First-principles data

compound, system, theory, remark, result
amorphous In-Ga-Zn oxide (In:Ga:Zn = 2:1:1), "O atom (bonded to 3 In and 1 Zn; 3.22 Å from the defect) at an O vacancy (charge 0; the missing O was bonded to 3 In and 1 Zn; nearest metals Zn at 1.7 Å, In at 2.1 Å, In at 2.1 Å, In at 2.6 Å and In at 3.5 Å)", LAK on r2SCAN geometries, such values missed their lab check; a learned potential made the glass, ¹⁷O QCC (C_Q) 2.34 MHz
amorphous InGaZnO4 of low density (5.53 g/cm³), "O atom (bonded to 2 In, 1 Ga and 1 Zn at 2.00 to 2.16 Å), defect-free, quenched sample 6", r²SCAN, such values missed their lab check; a learned potential made the glass, ¹⁷O QCC (C_Q) -3.04 MHz; electric-field-gradient (EFG) asymmetry η 0.28